DFT results

We ran r2SCAN+rVV10 on R-3m Bi2GeTe4(0001) on Pmn21 Cu3PSe4(010) and found that its work per unit area to separate the interface into two free surfaces is 0.29 J m-2, its smallest cross-interface atomic separation is 3.52 Å and its interface dipole barrier is -0.01 eV.
When P63/mmc Zr(0001) on P42/ncm AuBr(001) is calculated with r2SCAN+rVV10 with HSE06 band edges (remark: this method failed a lab check: a barrier's change between two metals on one substrate), the ΦBn is 2.09 eV and the ΦBp is 0.41 eV.
We ran r²SCAN on amorphous SiO2/largely crystalline HfO2 with an oxide layer of 75% Sn and 25% La (remark: a learned potential made the glass) and found that its Vth change is -0.218 V, its extra thickness is 2.830 Å and its ΔE per cation vs. crystalline oxide is 0.411 eV.
We ran r2SCAN+rVV10 on a hexagonal Pt2Ge(11-21)/orthorhombic Ag3Sn(001) stack and found that its work per unit area to separate the interface into two free surfaces is 2.21 J m-2, its smallest cross-interface atomic separation is 2.60 Å and its contact potential Vc is 0.85 eV.
When a hexagonal Nb2AlC(0001)/β-Mo2N(100) stack is calculated with r2SCAN+rVV10, the work per unit area to separate the interface into two free surfaces is 4.65 J m-2, the smallest cross-interface atomic separation is 2.09 Å and the contact potential Vc is 0.75 eV.
When a cubic YPd3(110)/orthorhombic ZrGeTe4(010) stack is calculated with r2SCAN+rVV10, the smallest cross-interface atomic separation is 2.59 Å and the interface dipole barrier is 0.08 eV.
We ran r2SCAN+rVV10 on P6/mmm TiB2(10-11) on F-43m CdSe(110) and found that its smallest cross-interface atomic separation is 2.06 Å and its interface dipole barrier is 0.17 eV.
We ran r2SCAN with HSE06 band edges on HfSn on InAlAs2(110) (remark: this method failed its lab check) and found that its ΦBn is 0.37 eV and its ΦBp is 0.99 eV.
We ran r2SCAN+rVV10 with HSE06 band edges on SiC(110) [F-43m] grown on cubic Si(110) and found that its VBM of SiC relative to Si is -1.44 eV and its CBM of SiC relative to Si is -0.33 eV. Measurements on the interface of Si with SiC (amorphous) find a valence band offset of 0.6 eV (in size, film, both layers hydrogenated amorphous, stoichiometric SiC, approximate, XPS).
We ran r2SCAN+rVV10 with dielectric-dependent hybrid r2SCAN band edges on I-42d ZnGeAs2(100) on I-42d CdSnP2(100), fit 2 (remark: not checked against measurements) and found that its VBM of ZnGeAs2 relative to CdSnP2 is 0.44 eV and its CBM of ZnGeAs2 relative to CdSnP2 is 0.13 eV.
When a tetragonal Mo3B2(201)/rock-salt MgO(100) stack is calculated with r2SCAN+rVV10, the smallest cross-interface atomic separation is 2.37 Å and the interface dipole barrier is 1.75 eV.
When trigonal Ge2Sb2Te5(0001) grown on cubic InP(111)B is calculated with r2SCAN+rVV10 with HSE06 band edges, the VBM of Ge2Sb2Te5 relative to InP is 0.07 eV and the CBM of Ge2Sb2Te5 relative to InP is -0.98 eV.
We ran r²SCAN on amorphous SiO2/largely crystalline HfO2 with an oxide layer of 50% Gd and 50% Sc, at 3.6×10¹⁴ cations/cm² (remark: a learned potential made the glass; this method failed its lab check) and found that its Vth change is -0.132 V, its extra thickness is 1.230 Å and its ΔE per cation vs. crystalline oxide is 0.019 eV.
We ran r2SCAN+rVV10 with dielectric-dependent hybrid r2SCAN band edges on tetragonal ZnSiAs2(110) grown on cubic CuCl(110) (remark: this method missed its lab check) and found that its VBM of ZnSiAs2 relative to CuCl is 1.04 eV and its CBM of ZnSiAs2 relative to CuCl is -0.23 eV.
We ran r2SCAN+rVV10 on the Ta2C(01−12) (anti-CdI2 type)/Pt(111) interface and found that its interface spacing is 1.72 Å.
When a hexagonal Hf(0001)/hexagonal Na3As(0001) stack is calculated with r2SCAN+rVV10, the smallest cross-interface atomic separation is 2.75 Å and the interface dipole barrier is 2.62 eV.